DFT results

amorphous InGaZnO4, Ga atom (bonded to 6 O; 3.98 Å from the defect) at an O vacancy (charge +2; the missing O was bonded to 3 In and 1 Ga; nearest metals In at 2.1 Å, Ga at 2.3 Å, In at 2.5 Å, In at 3.0 Å and Ga at 3.3 Å) by DFT-r2SCAN (remark: such values missed their lab check; a learned potential made the glass; includes a lasting rearrangement of the glass) -> NQCC C_Q for Ga-71 14.8 MHz, electric field gradient asymmetry parameter 0.35
surface reaction CH₃NH_ads → CH₂NH_ads + H_ads on CoSi(100), Co/Si termination by optB88-vdW//rev-vdW-DF2 (remark: not checked against measurements) -> ΔE_rxn (species adsorbed separately) 0.40 eV
Ga₂O₃ in the amorphous state, O atom (neighbours Ga at 1.87 Å (which has 4 O), Ga at 1.92 Å (4 O), Ga at 2.07 Å (5 O); 2.29 Å from the defect) at an O vacancy (charge +1; the missing O was bonded to 3 Ga; nearest metals Ga at 1.7 Å, Ga at 2.0 Å, Ga at 2.3 Å, Ga at 3.1 Å and Ga at 3.2 Å) by DFT-r2SCAN (remark: a learned potential made the glass; this form is never the stable one in HSE06) -> N_s↑ − N_s↓ in the atom's PAW sphere 0.008 electrons, p contribution to the atom's net spin in its projector augmented-wave (PAW) sphere 0.034 electrons
elementary step Ta(NH)Br₂(ad) → TaBr₂(ad) + NH(ad) on ε-TaN(101̄1) terminated by N atoms by RPBE//rev-vdW-DF2 (remark: the saddle has no imaginary mode on a rigid slab) -> transition-state energy relative to the adsorbed reactant 1.03 eV
a-SiO₂ with 4.1 OH/nm², etch step (*O)Si(OH)3 + H2O(g) → *OH + Si(OH)4(g) (H2O breaking the last Si-O back bond, with a neighbouring group of the surface as the proton's relay; once the site has reacted with 1 H2O), initial Si site coordination: 4 O at 1.61/1.62/1.63/1.64 Å, A_cell = 1.45 nm² by ωB97M-V//r2SCAN+rVV10 (remark: not checked against measurements; one patch of a glass that a learned potential made; one site of one small amorphous model; the surface is metastable, as it has a lower form) -> adsorption energy before reaction (negative if bound) -0.58 eV, reaction energy from the separated reactants to the separated products 0.79 eV, best-site net reaction energy including product desorption, relative to the separated reactants 0.71 eV, reaction energy to the adsorbed products, referenced to the separated reactants, excluding desorption -0.48 eV, desorption energy (E_des) of the gas-phase product 1.27 eV
substitutional N at the O site in a-InGaZnO with In:Ga:Zn = 3:2:1, O site, original bond lengths 1.84 Å (Ga), 2.08 Å (In), 2.11 Å (In), Fermi energy at the CBM, relative to ½N₂ and ½O₂ by HISS (remark: a learned potential made the glass; not checked against measurements, and a related check on crystals missed; a single hole may be bound too weakly; one site in one model) -> energy required to form the defect in charge state 0 4.71 eV
polar orthorhombic (Pca21) ZrO2 with La on 6.25% of the cation sites, Si on 3.12% of the cation sites and compensating vacancies on 1.56% of the O sites, stress-free, one quasi-random Zr29La2SiO63 cell, uniform polarization reversal with oxygen crossing the cation planes, through Pbcm by HSE06 on r2SCAN+rVV10 geometries -> theoretical band gap (at the transition state) 5.04 eV
polar o-Hf₀.₅Zr₀.₅O₂ with 6.25% of the cations replaced by Ho and 1.56% of the O sites left vacant as compensation, fully relaxed, single Hf₁₅Zr₁₅Ho₂O₆₃ SQS by r2SCAN+rVV10 (remark: not checked against measurements) -> average high-frequency dielectric constant ε_∞ 4.83
gaseous dichlorobis(cyclopentadienyl)zirconium (ZrCp2Cl2), Cl atom (bonded to Zr; one of 2 alike), one molecule in free space by HSE06 ΔSCF on r2SCAN+rVV10 geometries (remark: its lab check passed, but lacked some of these elements) -> binding energy E_b of the chlorine 2p3/2 level with respect to the vacuum level on a scale anchored to one measured peak 204.07 eV, Cl 2p3/2 core-level shift (CLS) from the line of Cl bound to H in gas-phase HCl -3.32 eV
the gas-phase reaction WCl(OH)5 → WCl(OH)4 + OH by a collision-limit estimate on ωB97M-V//PBE0-D3(BJ) (remark: not checked against measurements) -> upper-bound log10 k(p→∞) at 200 °C, with k in s⁻¹ -14.4, upper-bound log10 k(p→∞) at 300 °C, with k in s⁻¹ -8.7, upper-bound log10 k(p→∞) at 400 °C, with k in s⁻¹ -4.7
amorphous phase of In-Ga-Zn-O with 1:4:1 cation stoichiometry, Ga atom (with a share of the trapped electrons; neighbours O at 1.90, 1.90 and 1.91 Å; nearest metal Ga at 2.46 Å; 1.57 Å from the defect) at an O vacancy (charge 0; the missing O was bonded to 1 In and 2 Ga; nearest metals Ga at 1.3 Å, Ga at 1.6 Å, In at 2.2 Å, In at 3.4 Å and Ga at 3.4 Å) by DFT-r2SCAN (remark: a learned potential made the glass) -> additional s electron count in the atom's sphere compared with its defect-free value 0.09
the reaction MoBr4(g) + 4/3 (CH3)3CNH2(g) → Mo(s) + 4/3 CH3C(CH2)CH3(g) + 2/3 N2(g) + 4 HBr(g) by RPBE//rev-vdW-DF2 (remark: this method missed its lab check, putting depositions too far uphill) -> ΔE_el for the reaction 2.58 eV, thermodynamic driving force as ΔG of reaction at 200 °C, each gas at 1 bar -0.37 eV, thermodynamic driving force as ΔG of reaction at 300 °C, each gas at 1 bar -0.87 eV, thermodynamic driving force as ΔG of reaction at 400 °C, each gas at 1 bar -1.36 eV
lutetium-doped GaN, hexagonal BN-like polymorph with planarity enforced, 16.7% cation-site doping, -3% biaxial strain relative to the wurtzite phase's (0001) plane, one Ga₄₀Lu₈N₄₈ SQS cell by DFT-PBEsol (remark: not checked against measurements) -> energy relative to the wurtzite film 544.9 meV per formula unit
amorphous In-Ga-Zn oxide (In:Ga:Zn = 4:2:3), O atom (bonded to 4 In; 3.86 Å from the defect) at interstitial H (charge -1; as a hydroxyl; nearest metals Zn at 2.5 Å, In at 2.5 Å, In at 2.5 Å, In at 2.7 Å and Zn at 2.9 Å) by DFT-r2SCAN (remark: not checked against measurements; a learned potential made the glass; it may ionize in a larger cell; metals trap two of the electrons, and in HSE06 such forms are almost never as stable as charge +1; without the cell's charged background, about 0.2 eV higher per unit of positive charge; with the core hole its sign may differ) -> initial-state O 1s core-level shift (CLS) from the mean O binding energy in the defect-free film -0.07 eV, ΔE_B(O 1s, initial state) with respect to the same site in the defect-free cell 0.04 eV
CClBr₂ + I⁺ + 2e⁻ channel in the electron ionization of gas-phase CClBr₂I by PBE0-D3(BJ)//ωB97X-D3(BJ) -> thermodynamic energy threshold E_thr at 0 K 11.91 eV
zinc-blende Ge₀.₅Si₀.₅, Pb at the Ge position (Pb_Ge), ordered structure, neutral charge state, defect concentration 1×10²⁰ cm⁻³ by HSE06 (partly with r2SCAN force constants) + T-matrix and Boltzmann transport (remark: the same calculation in r2SCAN missed its lab check; the real, disordered material conducts heat much less well) -> lattice thermal conductivity (LTC) at T = 200 K 59.6 W/mK, lattice thermal conductivity (LTC) at T = 400 K 36.8 W/mK, lattice thermal conductivity (LTC) at T = 600 K 28.2 W/mK
gaseous Mo(NtBu)(NMe2), name: (tert-butylimido)(dimethylamido)molybdenum by B2GP-PLYP-D3(BJ)//ωB97X-D3(BJ) (remark: the doublet is spin-contaminated, so the true gap may differ much) -> electronic energy of the doublet relative to the quartet 0.51 eV
SiH₃CH₂CHCH₂ surface species on NiSi(010) with Ni and Si in the outermost layer (axis lengths b < a < c) by rev-vdW-DF2 -> d_max(Si-H) within the adsorbate 1.74 angstrom
Al(C₂H₅)₃(ads) on (Al,Ni)-terminated NiAl(110) with C₂H₅(ads) already present at 5.3 nm⁻², supercell area of 0.94 nm² by RPBE//rev-vdW-DF2 (remark: the same calculation in rev-vdW-DF2 missed its lab check on clean surfaces; the layer rearranges into a lower form than its reference; an adsorbed state may be short-lived) -> adsorption energy E_ads (negative = bound) 0.30 eV
bond scission in SiI₂CH₃* giving CH₃* and SiI₂* on C49-TiSi₂(021) terminated by Si atoms (lattice constants a < c < b) by harmonic transition-state theory on optB88-vdW//rev-vdW-DF2 (remark: the same calculation in rev-vdW-DF2 missed its lab check on barriers; further bonds break past the saddle) -> log10 k_fwd (s⁻¹) at 200 °C -4.4, log10 k_fwd (s⁻¹) at 300 °C -1.4, log10 k_fwd (s⁻¹) at 400 °C 0.7
freestanding (101)-oriented tetragonal HfO₂ (P42/nmc) thin film with a thickness of 6 cation layers, 3.6 × 3.6 × 5.2 Å cell setting, bare surfaces, 1 Hf replaced by Ba in the topmost cation layer and 1 O removed from the slab per 45 Å² cell by one-shot HSE06 on r2SCAN+rVV10 orbitals and geometries (remark: the same calculation in r2SCAN+rVV10 missed its lab check; the doped film is only metastable; includes the doped film's leaving its phase with the dopants in the middle) -> segregation energy from the film's middle (negative if favorable) -1.918 eV per Ba
isolated neutral Ca–W atom pair, lowest-energy electronic solution found, vs. two non-interacting atoms by scalar-relativistic ωB97M-V (remark: not checked against measurements; lacks spin-orbit coupling, which matters here) -> interaction potential at an internuclear distance of 1.6 Å 9.840 eV, interaction potential at an internuclear distance of 1.8 Å 4.146 eV, interaction potential at an internuclear distance of 2 Å 2.024 eV, interaction potential at an internuclear distance of 2.2 Å 0.945 eV, interaction potential at an internuclear distance of 2.4 Å -0.096 eV, interaction potential at an internuclear distance of 2.6 Å -0.692 eV
atomic Cl adsorbed on Si(100)-(2×1), with one NH2 and one H on each dimer, and every NH2 on the same side of the row, coverage 0.85 per nm² by r2SCAN+rVV10 (remark: not checked against measurements; a self-trapped state could be lower; the gap nearly closes, so it's sensitive to the cell and method; a bond of the surface opens) -> adsorption energy (negative if bound) -2.28 eV, adsorption energy relative to ½ Cl₂ -0.97 eV
the reaction CH3CHCH2* → CH3CHCH* + H* on Mo/N-terminated β-Mo2N(001) by optB88-vdW//rev-vdW-DF2 (remark: the same calculation in rev-vdW-DF2 missed its lab check) -> transition-state energy relative to the adsorbed reactant 0.52 eV, apparent activation energy relative to the gas-phase reactant -0.88 eV
the gas-phase dissociative electron attachment e⁻ + SiHBr2 → SiHBr + Br⁻ by ωB97M-V//ωB97X-D3(BJ) (remark: not checked against measurements) -> thermodynamic energy threshold E_thr at 0 K -0.76 eV
isolated neutral Na–Ir atom pair, lowest-energy electronic solution found, vs. two non-interacting atoms by scalar-relativistic MP2 (remark: not checked against measurements) -> interaction potential at an internuclear distance of 0.45 Å 1717.7 eV, interaction potential at an internuclear distance of 0.5 Å 1247.7 eV, interaction potential at an internuclear distance of 0.6 Å 683.7 eV, interaction potential at an internuclear distance of 0.7 Å 399.9 eV, interaction potential at an internuclear distance of 0.8 Å 245.9 eV
the reactant complex of the gas-phase protolysis Ga(CH3)3 + N2H4 → Ga(NH2NH)(CH3)2 + CH4, singlet by PBE0-D3(BJ)//ωB97X-D3(BJ) (remark: not checked against measurements) -> H − H(separated reactants) at 298 K -75.8 kJ/mol
the gas-phase reaction ZrMe4 + H2S → ZrMe3(SH) + CH4 by transition-state theory on ωB97M(2)//PBE0-D3(BJ) (remark: not checked against measurements; the barrier from the reactants' complex may be much higher) -> log10 of the effective first-order rate constant in s⁻¹ for 100 Pa of coreactant at 200 °C 0.3, log10 of the effective first-order rate constant in s⁻¹ for 100 Pa of coreactant at 300 °C 0.8, log10 of the effective first-order rate constant in s⁻¹ for 100 Pa of coreactant at 400 °C 1.2
YNiGe2 [Cmcm], r2SCAN structure, axes a < c < b by DFT-HSE06 -> Fermi velocity averaged over the Fermi surface 7.66 ×10⁵ m/s
amorphous SiC:H dielectric whose H atomic fraction is 42% (represented by Si₄₀C₄₄H₆₀), reaction Si-Si + HCl → Si-Cl + H-Si of one molecule with one Si-Si bond, one representative bond, r = 2.4 Å, attacked atom Si (neighbors H ×1, C ×1, Si ×2), leaving atom Si (neighbors C ×3, Si ×1, angles to the bond 89°/111°/119°) by r2SCAN+rVV10 (remark: this method missed its lab check on reaction energies; the glass is a bond-switching model) -> Δ_rE relative to the infinitely separated molecule and glass, negative if exoergic 0.56 eV
the gas-phase dissociation NiOBr → NiO + Br by ωB97M-V//ωB97X-D3(BJ) (remark: not checked against measurements) -> bond dissociation energy at 0 K 2.93 eV
amorphous phase of In-Ga-Zn-O with 10:1:1 cation stoichiometry, In atom (bonded to 4 O; 3.52 Å from the defect) at an O vacancy (charge 0; the missing O was bonded to 3 In; nearest metals In at 1.8 Å, In at 1.8 Å, In at 3.0 Å, In at 3.2 Å and In at 3.5 Å) by DFT-r2SCAN (remark: not checked against measurements; a learned potential made the glass; with the core hole its sign may differ) -> initial-state In 1s core-level shift (CLS) from the mean In binding energy in the defect-free film 0.53 eV, ΔE_B(In 1s, initial state) with respect to the same site in the defect-free cell -0.12 eV